[PBEsol+D3] monoclinic BiSbS3 [#12], 2D sheet, 1L (remark: doubtful: it includes the strain energy of another functional's geometry): ΔEf = -0.37 eV/atom
[LDA] half-Heusler NiScSb [#216] (remark: doubtful: it includes the strain energy of another functional's geometry): ΔEf = -0.94 eV/atom
[r2SCAN] trigonal AlGaScN3 [#156]: ΔEf = -1.29 eV/atom
[PET-MAD-S 1.6 (machine-learned potential)] rhombohedral Tl3NSe3 [#160]: ΔEf = 0.05 eV/atom
[vdW-DF-cx] rhombohedral ordered In0.5Ga0.5AlO3 [#146]: ΔEf = -2.47 eV/atom
[r2SCAN] trigonal Pb2K2Si2O7 [#147] (remark: doubtful: it includes the strain energy of another functional's geometry): ΔEf = -2.36 eV/atom
[PBE] monoclinic ordered Hf0.5Zr0.5Se1.5Te0.5 [#6] (remark: doubtful: it includes the strain energy of another functional's geometry): ΔEf = -1.21 eV/atom
[LDA] cubic GaB3P4 [#215] (remark: doubtful: it includes the strain energy of another functional's geometry): ΔEf = -0.23 eV/atom
[LDA] Co2B [I4/mcm] (remark: doubtful: it includes the strain energy of another functional's geometry): ΔEf = -0.34 eV/atom
[PBE] monoclinic Zn2CdSSe2 [#8]: ΔEf = -0.70 eV/atom
[PET-OMAD-S (machine-learned potential)] Si4SnGe3 [P-43m]: ΔEf = 0.07 eV/atom
[PBE] rutile-type calcium dibromide: ΔEf = -2.14 eV/atom; vs experimental value: CaBr2 (Pnnm): formation enthalpy -682.8 kJ/mol, or -2.359 eV/atom
[PET-OMat-S (machine-learned potential)] monoclinic ordered Sn0.5Ge0.5Se2 [#10] (remark: doubtful: it includes the strain energy of another functional's geometry): ΔEf = -0.20 eV/atom
[MACE-MPA-0 (machine-learned potential)] monoclinic ordered AlP0.125As0.875 [#8]: ΔEf = -0.50 eV/atom
[r2SCAN] orthorhombic AlGa2AsSb2 [#36]: ΔEf = -0.28 eV/atom
[LDA] rhombohedral MgGeTi2O6 [#146]: ΔEf = -2.83 eV/atom
[SevenNet-l3i5 (machine-learned potential)] tetragonal ordered Hf0.75Ti0.25O2 [#121]: ΔEf = -3.38 eV/atom
[PBE+D3(BJ)] trigonal ordered Mg0.25Cd0.25Zn0.5S [#156] (remark: doubtful: it includes the strain energy of another functional's geometry): ΔEf = -0.95 eV/atom
[SevenNet-0+D3(BJ) (machine-learned potential)] gamma-indium(II) selenide: ΔEf = -0.50 eV/atom; vs experimental value: formation enthalpy -118 kJ/mol, or -0.6115 eV/atom (rhombohedral, 298 K)
[MACE-MPA-0 (machine-learned potential)] monoclinic PdCoGe2 [#4]: ΔEf = -0.23 eV/atom
[PET-OMAD-S+D3(BJ) (machine-learned potential)] rhombohedral BiSbSTe2 [#160]: ΔEf = -0.28 eV/atom
[PBE] LaYTaNbO8 [C2]: ΔEf = -3.26 eV/atom
[PET-OMat-S (machine-learned potential)] rhombohedral SnPbSTe [#160]: ΔEf = -0.40 eV/atom
[PBE] monoclinic ordered Hf0.5Zr0.5Se2 [#12], 2D sheet, 1L (remark: doubtful: it includes the strain energy of another functional's geometry): ΔEf = -1.35 eV/atom
[PBEsol] triclinic WNbTa2O8 [#2]: ΔEf = -2.49 eV/atom
[PBEsol] orthorhombic Nb2TaP3 [#43] (remark: doubtful: it includes the strain energy of another functional's geometry): ΔEf = -1.08 eV/atom
[PBE+D3(BJ)] InGaSe2, sheet (remark: doubtful: it includes the strain energy of another functional's geometry): ΔEf = -0.45 eV/atom
[PBE] orthorhombic AgCoFe2 [#47]: ΔEf = 0.23 eV/atom
[PBE] rhombohedral ordered Mg1.5Zn0.5SnO4 [#166]: ΔEf = -2.02 eV/atom
[PBE+D3(BJ)] monoclinic ordered BiSbS0.5Te2.5 [#6]: ΔEf = -0.19 eV/atom
[RPBE] tetragonal ordered Mg0.75Zn0.25S [#123] (remark: doubtful: it includes the strain energy of another functional's geometry): ΔEf = -1.17 eV/atom
[LDA] Hg4ZnTe5 [R3m] (remark: doubtful: it includes the strain energy of another functional's geometry): ΔEf = -0.18 eV/atom